First-principles data

compound  space group  case  functional  remark  result
HoZrSb  I4/mmm  -  r²SCAN+rVV10  -  bulk modulus 86 GPa
Na2Sn2Se3  P2_1/c, No. 14  -  r²SCAN+rVV10  -  energy of formation -0.8 eV per atom
V6O13  C2/m  double counting: following, kelvin: 600  r²SCAN+DMFT at 600 K  -  magnetic ions' share of the states at the poorer edge of the gap by DMFT, taken as 0 if there is no gap or a wide band sets it 0.00 %
MgGeF6  R-3  -  HSE06  -  computed band gap 8.7 eV
BaSrNi  P2_1/m, No. 11  -  r²SCAN+rVV10  -  net moment 0.0 μB per atom
Mg2WN3  C2/c, No. 15  -  r2SCAN  -  net moment 0.0 μB per atom
MnCoGa2  P4/mmm, No. 123  -  r2SCAN  -  bulk modulus 117 GPa
forsterite (magnesium orthosilicate)  Pnma, No. 62  (112)-oriented surface  r2SCAN  -  surface energy 1.5 J/m²
Zn3Ga2Ge3N8  P-4  (103) surface  r2SCAN  may be polar  surface energy 2.4 J/m²
Zr6As2O  C2/m, No. 12  -  r2SCAN  -  surface energy of the lowest termination of the easiest face 1.46 J/m²; work function of the lowest termination of the easiest face 3.75 eV
Rb2CdSnTe4  I-42m, No. 121  -  HSE06  -  computed least direct gap 1.88 eV; computed band gap with spin-orbit coupling 1.35 eV
CaBeO2  I-42d, No. 122  -  HSE06  -  computed least direct gap 6.74 eV